GGA-PBEsol gives ZnCdGaSc3O8 (space group R3m) a formation energy of -2.62 eV per atom.
LDA gives CsCdI2Br (space group C2) a formation energy of -1.31 eV per atom.
r²SCAN gives TiSiO4 (space group Cmmm) (remark: doubtful: it includes the strain energy of another functional's geometry) a formation energy of -2.98 eV per atom.
GGA-PBEsol predicts that Sn2GeSiO8 (space group I-4) has a formation energy of -1.87 eV per atom.